crystal	space group	functional	result
alpha-SrCN2	No. 62	r2SCAN	elastic tensor component C44 12.7 GPa; elastic tensor component C55 21.1 GPa; elastic tensor component C66 17.5 GPa
Sc4CoRh3	No. 123	r2SCAN	bare plasma frequency ω_pl 3.62 eV; rms Fermi velocity ⟨v_F²⟩^(1/2) 5.19 ×10⁵ m/s; interconnect figure of merit ρλ 21.7 ×10⁻¹⁶ Ω m²; ω_p,min 3.34 eV; maximum plasma frequency 4.12 eV; product of bulk resistivity and mean free path (ρ_0λ) along the optimal axis 18.0 ×10⁻¹⁶ Ω m²
Fr2ReCl6	Fm-3m	r2SCAN+rVV10	net spin moment 0.00 Bohr magnetons per atom
Ba8RhPdAg2	No. 10	r2SCAN	Fermi-level density of states 0.47 per eV per atom
LaAuGa	No. 12	r2SCAN	⟨V_Bader⟩(La) 22.3 Å^3; ⟨V_Bader⟩(Au) 27.4 Å^3; ⟨V_Bader⟩(Ga) 20.9 Å^3
La3Au3Al	No. 12	r2SCAN	heat of formation -0.82 eV/atom
CaMo2O4	No. 8	r2SCAN+U	V/N 12.7 Å³ per atom
Ba5RhP	No. 11	r2SCAN+rVV10	resistivity–mean free path product along the worst axis 737 ×10⁻¹⁶ Ω m²
La2AcGaN4	No. 63	r2SCAN	hole effective mass along the a axis 1.1 m0; effective mass of holes in the b direction 6.5 m0; c-axis hole mass m_h,c 11 m0
Sc4Co3Ni	No. 123	r2SCAN	Sc–Co nearest-neighbor distance 2.72 Å; Sc–Ni nearest-neighbor distance 2.74 Å
CsSbSe2	No. 14	r2SCAN with spin–orbit coupling	SOC-induced valence-band spin splitting 0.00 meV; linear-in-k valence-band spin-splitting parameter 0.00 eV Å; conduction-band spin splitting 0.00 meV; conduction-band spin-splitting coefficient α 0.00 eV Å
CuBS2	P21	r2SCAN with spin–orbit coupling	SOC-induced valence-band spin splitting 25 meV; conduction-band spin splitting 7 meV
BaAg8Se6	No. 148	r2SCAN+rVV10	Ag–Se nearest-neighbor distance 2.59 Å; Ba–Se nearest-neighbor distance 3.25 Å
kröhnkite-type Na2Cd(SeO4)2·2H2O	-	r2SCAN shifted to the HSE06 gap	principal refractive index at 589 nm (axis inclined 14° to c) 1.66; n (E ∥ b, λ = 589 nm) 1.66; n(589 nm) at 30° from the a axis 1.68
Fr2NiH4	P42/mnm	HSE06	calculated lowest direct bandgap 3.51 eV; calculated fundamental gap including spin–orbit effects 3.42 eV; calculated spin-orbit-corrected direct band-gap energy 3.47 eV
CsHgScSe3	Cmcm	r2SCAN+rVV10	⟨V_Bader⟩(Cs) 36.8 Å^3; ⟨V_Bader⟩(Hg) 23.2 Å^3; ⟨V_Bader⟩(Sc) 11.2 Å^3; ⟨V_Bader⟩(Se) 34.4 Å^3